DFT results

crystal  symmetry  case  method  remark  result
α-quartz germanium(IV) oxide  P3121  P_Ge–V_O pair, charge -1, atom: O with 1 P at 1.48 Å, part of the defect  r²SCAN  the vacancy's electrons may be shared out unevenly  ground-state Bader charge of O -1.51 e; shift in the QTAIM atomic charge of O from its value in the defect-free crystal -0.25 e
(-111) face of monoclinic-phase HfO2 hydroxylated to 2.3 terminal and 2.3 bridging OH nm⁻² with 2.3 coadsorbed H2O nm⁻²  -  surface O atom (bonded to O and 3 Hf; 2.4 Å below the adsorbate-free surface's top heavy atom; one of 2 alike) beside reacted F2 (split into 2 × F (on Hf)), coverage 0.76 per nm²  r2SCAN on r2SCAN+rVV10 geometries  other products may be lower  Bader charge on O in the ground state -0.70 e
surface-hydroxylated m-ZrO2(-111) (4.5 OH_br/nm²)  -  surface O atom (bonded to 3 Zr, and to Si of the adsorbate; 0.8 Å below the adsorbate-free surface's top heavy atom) beside intact adsorbed Si(OEt)4, coverage 0.75 per nm²  r2SCAN on r2SCAN+rVV10 geometries  a bond of the surface opens  Bader charge on O in the ground state -1.47 e; Bader charge of O with the core hole (hole charge included) -0.88 e
cubic Y2O3  Ia-3  Bi on Y's site, charge 0, on the Y site with 6 O at 2.28 Å  r²SCAN  -  q_Bader(O) averaged over 6 atoms 2.4 Å from the defect center -1.42 e; q_Bader(Y) averaged over 6 atoms 3.5 Å from the defect center 2.20 e; q_Bader(Y) averaged over 3 atoms 4.0 Å from the defect center 2.20 e; q_Bader(Y) averaged over 2 atoms 5.3 Å from the defect center 2.21 e
α-quartz silicon(IV) oxide  P3221  Hf_Si–V_O pair, charge +2  r²SCAN  -  Bader partial charge q on one oxygen atom lying 4.7 Å from the defect center -1.65 e; Bader partial charge q on one oxygen atom lying 4.9 Å from the defect center -1.62 e; Bader partial charge q on one oxygen atom lying 5.0 Å from the defect center -1.61 e; q_Bader(Si) averaged over 2 atoms 5.8 Å from the defect center 3.21 e; Bader partial charge q on one oxygen atom lying 7.2 Å from the defect center -1.61 e
hexagonal La2O3  P-3m1  Sr on La's site next to a vacancy of O, charge -1, on the O site with 6 La at 2.73 Å  r²SCAN  leaves out electrons in basins with no nucleus  Bader partial charge q on one oxygen atom lying 3.8 Å from the defect center -1.38 e; Bader partial charge q on one lanthanum atom lying 4.2 Å from the defect center 1.92 e; q_Bader(O) averaged over 2 atoms 4.2 Å from the defect center -1.38 e
amorphous Al2O3 with 7.2 OH per nm²  -  surface O atom (bonded to 2 Al, and to Al of the adsorbate; 2.2 Å below the adsorbate-free surface's top heavy atom) beside the adsorbed product of the step O-H* + AlMe3 → O-AlMe2* + CH4, coverage 0.90 per nm²  r2SCAN on r2SCAN+rVV10 geometries  one small patch, and a learned potential made the glass; the surface is metastable, as it has a lower form; the product may have lower forms  Bader charge on O in the ground state -1.67 e; Bader charge of O with the core hole (hole charge included) -0.95 e
HfSiO4  I41/amd  La on Hf's site next to Si on Hf's site, charge -1  r²SCAN  -  Bader partial charge q on one oxygen atom lying 3.1 Å from the defect center -1.50 e; Bader partial charge q on one oxygen atom lying 3.2 Å from the defect center -1.57 e; Bader partial charge q on one oxygen atom lying 3.4 Å from the defect center -1.58 e; Bader partial charge q on one oxygen atom lying 3.5 Å from the defect center -1.50 e; Bader partial charge q on one oxygen atom lying 3.6 Å from the defect center -1.49 e; q_Bader(O) averaged over 2 atoms 3.7 Å from the defect center -1.48 e
hydroxylated β-Ga2O3(010), with 5.8 terminal OH and 5.8 bridging OH per nm²  -  O atom (bonded to C, and to Ga of the surface; accepting an H bond from O) of intact adsorbed HCOOH, coverage 0.73 per nm²  r2SCAN on r2SCAN+rVV10 geometries  partly dissociated, with a bond stretched by over 18%; at best metastable, as a reacted form is lower  Bader charge on O in the ground state -1.25 e; Bader charge of O with the core hole (hole charge included) -0.73 e; Bader electron gain ΔN of the adsorbate in response to core ionization (overestimates the transferred charge) 0.19
hydroxylated anatase TiO2(001) surface (4.7 terminal OH/nm²)  -  O atom (in C4H9O; bonded to C, and to Ti of the surface; accepting an H bond from O) of the adsorbed product of the step OH* + tBuOH → OtBu* + H2O, coverage 0.78 per nm²  r2SCAN on r2SCAN+rVV10 geometries  the real surface's full reconstruction is left out; the product may have lower forms  Bader charge on O in the ground state -1.12 e; Bader charge of O with the core hole (hole charge included) -0.70 e; Bader electron gain ΔN of the adsorbate in response to core ionization (overestimates the transferred charge) 0.38